Simulation summary

WC run on monoclinic PdNi(001) slab (C2/m, No. 12), 4.3 Å thick finished: density of states within about 0.2 eV of the Fermi level = 1.659 states/eV per atom, spin polarisation near the Fermi level = -74.59 %, largest spin moment on one atom = 0.827 μB
MACE-MPA-0 (machine-learned potential) run on tetragonal SrAg2GaGe(100) slab (I4mm, No. 107), 6.7 Å thick finished: surface energy = 0.7 J/m2